Computed values

compound  theory  result
Si(0)–Si(+2)–O pathway for silicon migration at the rough interface of (001)-oriented silicon with SiO2 (entry 26: Si–Si = 2.38 Å, Si–O–Si = 142°)  PET-MAD (a learned potential)  E_form vs. the atom in crystalline Si 3.98 eV; energy difference for the hop (final minus initial) -1.63 eV
Ge hopping along Si⁰-Si¹⁺-O at a Si(110)/SiO2 interface, model D (entry 8: Si-Si 2.36 Å, Si-O-Si 127°)  PET-MAD (a learned potential)  E_form vs. the atom in crystalline Si 4.01 eV; migration barrier 0.00867 eV
Ge migration along Si⁰–C–O (C on the Si²⁺ site) at the Si(001)/SiO2 interface under +4.0% strain (model B, entry 12, Si–Si = 2.34 Å, ∠Si–O–Si = 138°)  r2SCAN (VASP, relaxed, mesh: 4, spin orbit: False)  E_form vs. the atom in crystalline Si 2.75 eV; energy difference for the hop (final minus initial) -2.95 eV
jump of phosphorus along O–Si(IV)–O around site 128 in model D of amorphous SiO2 (∠Si–O–Si = 150° and 133°)  PET-MAD (a learned potential)  E_form vs. the atom in crystalline Si 4.69 eV; migration barrier 1.83 eV
C hopping along Si⁰-Si³⁺-O at a Si(110)/SiO2 interface, model A (entry 8: Si-Si 2.34 Å, Si-O-Si 134°)  PET-MAD (a learned potential)  E_form vs. the atom in crystalline Si 0.439 eV; energy difference for the hop (final minus initial) 3.88 eV
Pb hopping along Si⁰-Si³⁺-O at a Si(001)/SiO2 interface, model A (entry 5: Si-Si 2.33 Å, Si-O-Si 131°) at +4.2% strain  HSE06  E_form vs. the atom in crystalline Si 2.25 eV; energy difference for the hop (final minus initial) 1.16 eV
N hopping along Ge(for Si⁰)-Ge(for Si¹⁺)-PH(for O) at a Si(111)/SiO2 interface, model A (entry 19: Si-Si 2.30 Å, Si-O-Si 135°)  r2SCAN (VASP, relaxed, mesh: 3)  E_form vs. the atom in crystalline Si -0.27 eV; migration barrier 1.86 eV
single B hop via Si⁰-Si²⁺-O (Si(001)/SiO2 interface, model A, entry #55, r(Si-Si) = 2.37 Å, θ(Si-O-Si) = 148°)  r2SCAN (VASP, relaxed, arrangements: 3)  E_form vs. the atom in crystalline Si 2.78 eV; energy difference for the hop (final minus initial) -0.842 eV
O–Si(IV)–O diffusion step for arsenic at the model D interface between Si(111) and SiO2 (around site 24, with Si–O–Si angles of 145° and 134°)  HSE06 (CP2K, on relaxed structures)  E_form vs. the atom in crystalline Si 3.14 eV; energy difference for the hop (final minus initial) 1.06 eV
interfacial H diffusion step along O-Si⁴⁺-O in thick Si(001)/SiO2 with interface roughness (model A, site 21, θ(Si-O-Si) = 136° and 142°, strain -1.5%)  PET-MAD (a learned potential)  E_form vs. the atom in crystalline Si -0.0806 eV; migration barrier 1.23 eV
Ar hopping along O-Si⁴⁺-O at a Si(111)/SiO2 interface, model A (around 7: Si-O-Si 131° and 127°) at -2.4% strain  PET-MAD (a learned potential)  E_form vs. the atom in crystalline Si -6.51 eV; energy difference for the hop (final minus initial) 0.708 eV
Si migration along the O–Sn–O pathway (Sn substituted for Si⁴⁺) at the Si(110)/SiO2 interface (model B, around site 9, Si–O–Si angles of 130° and 122°)  PET-MAD (a learned potential)  E_form vs. the atom in crystalline Si 2.05 eV; energy difference for the hop (final minus initial) -1.75 eV
B migration along Si²⁺–O–Ge (Ge replacing Si⁴⁺) at the Si(001)/SiO2 interface under -5.0% strain (model B, across 28, ∠Si–O–Si = 158°)  HSE06 (VASP, on relaxed structures, arrangements: 3)  E_form vs. the atom in crystalline Si 2.21 eV; energy difference for the hop (final minus initial) -0.698 eV
Bi hopping along Si¹⁺-O-Si²⁺ at a thick rough Si(001)/SiO2 interface, model C (across 14: Si-O-Si 136°) at -1.4% strain  PET-MAD (a learned potential)  E_form vs. the atom in crystalline Si 1.73 eV; migration barrier 0.699 eV
Ge hopping along Si³⁺-NH(for O)-Ge(for Si⁴⁺) at a Si(110)/SiO2 interface, model C (across 3: Si-O-Si 130°) at -6.0% strain  PET-MAD (a learned potential)  E_form vs. the atom in crystalline Si 4.54 eV; energy difference for the hop (final minus initial) -1.64 eV
Pb diffusion hop along the Ge–Si¹⁺–O path with Ge on the Si⁰ site in Si(110)/SiO2 interface model C (entry 45, d(Si–Si) = 2.39 Å, ∠Si–O–Si = 141°) at strain ε = +3.2%  PET-MAD (a learned potential)  E_form vs. the atom in crystalline Si 2.34 eV; energy difference for the hop (final minus initial) -1.56 eV
O–Sn_Si–O hop of Ge at a roughened Si(001)/SiO2 interface (Sn at the Si⁴⁺ position, around 13, θ(Si–O–Si) = 132° and 121°)  r2SCAN (VASP, on a learned potential's structure)  E_form vs. the atom in crystalline Si 0.71 eV; energy difference for the hop (final minus initial) 0.719 eV
O-Si(4+)-CH2 jump of S in amorphous SiO2 model E (O replaced by CH2, around 31, θ(Si-O-Si) = 120° and 120°)  PET-MAD (a learned potential)  E_form vs. the atom in crystalline Si 1.33 eV; migration barrier 1.29 eV
O diffusion along the Si⁰–Si¹⁺–O pathway at the Si(111)/SiO2 interface (model E, entry 21, Si–Si bond length 2.38 Å, Si–O–Si bond angle 127°) under -1.5% strain  HSE06  E_form vs. the atom in crystalline Si -0.843 eV; energy difference for the hop (final minus initial) 5.16 eV; migration barrier 5.16 eV
O–Ge–O diffusion pathway for beryllium around site 141 in Ge-substituted amorphous SiO2 (Ge in place of Si⁴⁺, model E, Si–O–Si angles of 164° and 120°)  HSE06  E_form vs. the atom in crystalline Si -1.04 eV; migration barrier 0.937 eV
S hopping along Ge(for Si⁰)-Si²⁺-O at a Si(111)/SiO2 interface, model C (entry 45: Si-Si 2.42 Å, Si-O-Si 139°)  PET-MAD (a learned potential)  E_form vs. the atom in crystalline Si -2.03 eV; energy difference for the hop (final minus initial) 2.57 eV; migration barrier 3.59 eV
Ga migration along O-Si⁴⁺-O at the Si(001)/SiO2 interface (model B, around site 4, Si-O-Si angles 125° and 131°)  r2SCAN (VASP, on a learned potential's structure)  E_form vs. the atom in crystalline Si 2.65 eV; energy difference for the hop (final minus initial) 1.28 eV
elementary sodium diffusion step from O to O past Si⁴⁺ at the interface of SiO2 with (001)-oriented silicon (structural model A, site 5, Si-O-Si bridges of 131° and 146°)  PET-MAD (a learned potential)  E_form vs. the atom in crystalline Si -2.94 eV; migration barrier 1.67 eV
interfacial B diffusing along the Se-Si(IV)-O pathway at SiO2/Si(111) with Se in place of one O (model D, around site no. 27, θ(Si-O-Si) = 148° and 131°)  HSE06 (CP2K, on relaxed structures)  E_form vs. the atom in crystalline Si 0.871 eV; energy difference for the hop (final minus initial) 1.57 eV